Computed values

optB88-vdW on rev-vdW-DF2 geometries run on bare (100) surface of MgO, ordered monolayer of C6H6O (R-OH → RO* + H*, R = phenyl, H* on a surface anion), molecular coverage 3.25 nm⁻², 2 per periodic cell (remark: not checked against measurements; protons moved, so the layer isn't quite the equation's product) finished: grafting energy per molecule from the vapour onto the ungrafted surface (favourable when negative) = -1.35 eV
BEEF-vdW on rev-vdW-DF2 geometries run on clean Ni(111), ordered monolayer of the alkyne C14H26 (R-C≡CH → RCC* + ½ H2, R = dodecyl), molecular coverage 5.5 nm⁻², 2 per periodic cell (remark: not checked against measurements) finished: grafting energy per molecule from the vapour onto the ungrafted surface (favourable when negative) = -1.86 eV, work function of the bare surface = 5.28 eV
BEEF-vdW on rev-vdW-DF2 geometries run on unmodified ZrO2(001) in the monoclinic phase, ordered monolayer of the amine C18H39N (R-NH2 → RNH2*, R = octadecyl), molecular coverage 3.73 nm⁻², 1 per periodic cell (remark: not checked against measurements; the surface may rebuild to a lower form) finished: grafting energy per molecule from the vapour onto the ungrafted surface (favourable when negative) = -2.27 eV
optB88-vdW on rev-vdW-DF2 geometries run on β-Ga2O3, clean (010) surface, ordered monolayer of the thiol C10H5F17S (R-SH → RS* + H*, R = 1H,1H,2H,2H-perfluorodecyl, H* on a surface anion), molecular coverage 1.46 nm⁻², 1 per periodic cell (remark: not checked against measurements; the uncoated surface has a lower, rebuilt form) finished: grafting energy per molecule from the vapour onto the ungrafted surface (favourable when negative) = -3.94 eV
BEEF-vdW on rev-vdW-DF2 geometries run on clean Rh(111), ordered monolayer of the carboxylic acid C7H5F9O2 (R-COOH → RCOO* + ½ H2, R = 1H,1H,2H,2H-perfluorohexyl), molecular coverage 3.22 nm⁻², 2 per periodic cell (remark: not checked against measurements) finished: grafting energy per molecule from the vapour onto the ungrafted surface (favourable when negative) = -1.02 eV, work function of the bare surface = 5.37 eV
BEEF-vdW on rev-vdW-DF2 geometries run on unmodified HfO2(001) in the monoclinic phase, ordered monolayer of the sulfonic acid C6H6O3S (R-SO3H → RSO3* + H*, R = phenyl, H* on a surface anion), molecular coverage 2.53 nm⁻², 2 per periodic cell (remark: not checked against measurements; the surface may rebuild to a lower form; includes a rearrangement of the surface) finished: grafting energy per molecule from the vapour onto the ungrafted surface (favourable when negative) = -2.52 eV
rev-vdW-DF2 run on clean Ag(111), ordered monolayer of the phosphonic acid C6H7O3P (R-PO(OH)2 → RPO3H* + ½ H2, R = phenyl), molecular coverage 3.97 nm⁻², 2 per periodic cell (remark: not checked against measurements) finished: grafting energy per molecule from the vapour onto the ungrafted surface (favourable when negative) = -1.42 eV, SAM formation energy per area vs the unfunctionalized surface and gas-phase precursor (favorable when negative) = -5.6 eV/nm², work function of the bare surface = 4.80 eV
r2SCAN+rVV10 on rev-vdW-DF2 geometries run on bare (10-10) surface of GaN, ordered monolayer of the carboxylic acid C12H25NO2 (R-COOH → RCOO* + H*, R = 11-aminoundecyl, H* on a surface anion), molecular coverage 2.43 nm⁻², 2 per periodic cell (remark: not checked against measurements) finished: grafting energy per molecule from the vapour onto the ungrafted surface (favourable when negative) = -4.58 eV